Computed values

crystal  space group  functional  reflectance at 450 nm [%]  reflectance at 550 nm [%]  reflectance at 633 nm [%]  reflectance at 650 nm [%]
Rh2CuBi  Fm-3m  DFT-r2SCAN  45  47  52  54
NbRh  Pmma  DFT-r2SCAN  60  61  62  62